First-principles data

Br6 Hf1 Sn1 in P-31c
functional: r2SCAN+rVV10
energy offset between the first and second valence bands: 0.00 eV

As2 Be2 Sr1 in P-3m1
functional: DFT-r2SCAN
energy offset between the first and second valence bands: 0.00 eV

BaAu2Te2 in I41/amd
functional: r2SCAN+rVV10
energy offset between the first and second valence bands: 0.00 eV

C3H10BaNO9P3 in P-1
functional: r2SCAN+rVV10
energy offset between the first and second valence bands: 0.00 eV

Ag1 Ca1 F1 S1 in P4/nmm
functional: DFT-r2SCAN
energy offset between the first and second valence bands: 0.00 eV

Au1 Ba1 F6 H1 in P-1
functional: DFT-r2SCAN
energy offset between the first and second valence bands: 0.09 eV

Ba1 Hg1 S4 Si1 in Ama2
functional: r2SCAN+rVV10
energy offset between the first and second valence bands: 0.00 eV

ReH7C2O5 in P-1
functional: r2SCAN+rVV10
energy offset between the first and second valence bands: 0.10 eV

Hf1 Hg1 S2 in R3m
functional: r2SCAN+rVV10
energy offset between the first and second valence bands: 2.66 eV

Ge1 O2 in P1
functional: DFT-r2SCAN
energy offset between the first and second valence bands: 0.02 eV

Cs1 Ho1 O8 W2 in P-3m1
functional: DFT-r2SCAN
energy offset between the first and second valence bands: 0.00 eV

Ca1 O2 Zn1 in P3121
functional: DFT-r2SCAN
energy offset between the first and second valence bands: 0.00 eV

Cl1 K1 O3 in Pnma
functional: DFT-r2SCAN
energy offset between the first and second valence bands: 0.00 eV

Ba1 N3 W1 in P21/c
functional: DFT-r2SCAN
energy offset between the first and second valence bands: 0.00 eV

F4 Xe1 in P21/c
functional: r2SCAN+rVV10
energy offset between the first and second valence bands: 0.49 eV

Ga2 Se2 Sr1 Te2 in Cccm
functional: r2SCAN+rVV10
energy offset between the first and second valence bands: 0.15 eV

LiAg2AsSe4 in I-4
functional: r2SCAN+rVV10
energy offset between the first and second valence bands: 0.08 eV

Fr1 Nd1 O8 S2 in P-3
functional: DFT-r2SCAN
energy offset between the first and second valence bands: 0.00 eV

K3 Nb1 S4 in Pnma
functional: r2SCAN+rVV10
energy offset between the first and second valence bands: 0.03 eV

Ce2 Cs3 Se6 Tl1 in C2/m
functional: r2SCAN+rVV10
energy offset between the first and second valence bands: 0.59 eV

AgZnAsS3 in Cc
functional: DFT-r2SCAN
energy offset between the first and second valence bands: 0.04 eV

Cu2 Hg1 S3 Se1 Si1 in Cm
functional: DFT-r2SCAN
energy offset between the first and second valence bands: 0.00 eV

Sb1 Se2 Tl1 in P21/m
functional: r2SCAN+rVV10
energy offset between the first and second valence bands: 0.15 eV

Ag1 Ba1 La1 Se1 Te2 in Cmcm
functional: r2SCAN+rVV10
energy offset between the first and second valence bands: 0.00 eV